With r2SCAN with HSE06 band edges, we obtain for Nb on In's site in InAl3As4 (space group P-43m) (an ordered alloy) a lowest value of q among the stable charge states of 0.00 e.
Calculations on Cr_Y in YAG (Y3Al5O12) with DD-RSH-CAM (remark: a charge may not be stable; the carriers may be the host's own; this method missed its lab check) yield a lowest value of q among the stable charge states of -3 e.
With r2SCAN with HSE06 band edges, we obtain for Ce_Zn in Zn4SeS3 (space group P-43m, cubic) (ordered alloy) (remark: not checked against measurements) a lowest value of q among the stable charge states of 0.00 e.
With r2SCAN with HSE06 band edges, we obtain for Re on Hf's site in monoclinic HfO2 (space group P21/c) (remark: a further charge may be stable) a lowest value of q among the stable charge states of -5 e.
Calculations on Cu_Zr in hafnium zirconium oxide (HfZrO4) (space group Cmmm, orthorhombic) with HSE06 (remark: this method missed its lab check) yield a lowest value of q among the stable charge states of -3 e.
Calculations on Pt_Mg in MgAl2O4 spinel (space group Fd-3m, cubic) with DD-RSH-CAM (remark: a further charge may be stable) yield a lowest value of q among the stable charge states of -2 e.
Calculations on Na_Al in indium aluminum nitride (InAl7N8) (space group Cm, monoclinic) (ordered-alloy cell, site 2a, N coordination number 4, mean interatomic distance to these N atoms 1.91 Å) with DD-RSH-CAM (remark: a further charge may be stable) yield a lowest value of q among the stable charge states of -2 e.
With HSE06, we obtain for K on In's site in In3AlAs4 (space group P-43m) (an ordered alloy) (remark: a further charge may be stable; a charge may not be stable) a lowest value of q among the stable charge states of -2 e.
With r2SCAN+rVV10 with HSE06 band edges, we obtain for Rh_Cd in wurtzite CdSe (space group P63mc, hexagonal) a lowest value of q among the stable charge states of 0.00 e.
With r2SCAN with HSE06 band edges, we obtain for Ti_i in alpha-Al2O3 (remark: a lower state may be missing; a charge may not be stable) a lowest value of q among the stable charge states of -2 e.
Calculations on Re_Pb in galena (PbS) (space group Fm-3m, cubic) with r2SCAN+rVV10 with HSE06 band edges (remark: a lower state may be missing; a further charge may be stable; this method missed its lab check) yield a lowest value of q among the stable charge states of 1 e.
With r2SCAN with HSE06 band edges, we obtain for interstitial Co in ceria (CeO2) (space group Fm-3m) (remark: a lower state may be missing; a further charge may be stable) a lowest value of q among the stable charge states of 0.00 e.
With r2SCAN with HSE06 band edges, we obtain for Au_Al in scandium aluminum nitride (ScAl7N8) (space group Cm, monoclinic) (ordered-alloy cell, site 2a, N coordination number 4, mean interatomic distance to these N atoms 1.91 Å) a lowest value of q among the stable charge states of -2 e.
Calculations on Ti_i in HfSiO4 (space group I41/amd, tetragonal) with DD-RSH-CAM (remark: a lower state may be missing; a charge may not be stable; the carriers may be the host's own; a further charge may be stable; this method missed its lab check) yield a lowest value of q among the stable charge states of -3 e.